Simulation summary

With r2SCAN, we obtain for the titanium aluminum germanide TiAl2Ge (space group I-4m2) a magnetic moment of 0.00 μB per atom. With r2SCAN+U, we obtain for the strontium terbium molybdenum oxide Sr2TbMoO6 (space group C2/m) (remark: 4f moments left out) a magnetic moment of 0.00 μB per atom. With r2SCAN+U, we obtain for the magnesium niobium vanadium fluoride Mg13NbV6F40 (space group Pmmm) (remark: the magnetic order is undecided) a magnetic moment of 0.05 μB per atom. With r2SCAN+rVV10, we obtain for the copper indium hafnium sulfide CuInHfS4 (space group P4122) a magnetic moment of 0.00 μB per atom. With r2SCAN, we obtain for ScZrInB3 (space group P-3m1) (remark: the magnetic order is undecided) a magnetic moment of 0.06 μB per atom. With r2SCAN+D4, we obtain for the lutetium hafnium sulfide Lu4Hf3S12 (space group P-3) a magnetic moment of 0.00 μB per atom. Calculations on Ge2O7Sr3 (space group I4/mmm) with r2SCAN yield a magnetic moment of 0.00 μB per atom. Calculations on Ca8Cu3N6O6Y4 (space group Immm) with r2SCAN yield a magnetic moment of 0.00 μB per atom. With r2SCAN, we obtain for intermetallic CaPd9Hg2 (space group Fmmm) a magnetic moment of 0.00 μB per atom. With r2SCAN, we obtain for LiN4Si6 (space group Cc) a magnetic moment of 0.00 μB per atom. Calculations on CaKO8P2Y (space group P64) with r2SCAN yield a magnetic moment of 0.00 μB per atom. Calculations on CaGa2Sb2 (space group R-3m) with r2SCAN yield a magnetic moment of 0.00 μB per atom.